{"compound": "Sr2HgGe", "space_group": "Fm-3m", "system": "(110) surface, 10.9 Å film", "method": "HSE06", "calculated direct band gap [eV]": 0.460}
{"compound": "monoclinic FeCo₃Pt₄Ni₆ intermetallic", "space_group": "No. 6", "method": "PBEsol", "average volume per atom [Å³ per atom]": 12}
{"compound": "orthorhombic TiV₂Si₆ (titanium vanadium silicide)", "space_group": "No. 21", "system": "(001) surface plane, film thickness 6.4 Å", "method": "r2SCAN", "magnetization M [Bohr magnetons per atom]": 0.3}
{"compound": "monoclinic SrCaPtLi intermetallic", "space_group": "No. 8", "method": "r2SCAN", "E_form [eV atom⁻¹]": -0.5}
{"compound": "monoclinic LaAuS₂ (lanthanum gold sulfide)", "space_group": "No. 12", "system": "(010) surface plane, film thickness 4.6 Å", "method": "PBEsol+D3(BJ)", "calculated direct band gap [eV]": 2.262}
{"compound": "cubic MgLi₃ intermetallic", "space_group": "No. 221", "system": "Hg-on-Li substitution, 1 of 24 replaced", "method": "SOGGA", "DOS within ~0.4 eV of E_F [states/eV per atom]": 0.415}
{"compound": "Sc4PdNi2Cu", "space_group": "R-3m", "system": "Cd substituting for Pd, 1 in 4", "method": "PBEsol", "substitution energy [eV]": 1.6}
{"compound": "tetragonal BaIrSbF", "space_group": "No. 129", "method": "PBEsol", "average volume per atom [Å³ per atom]": 22}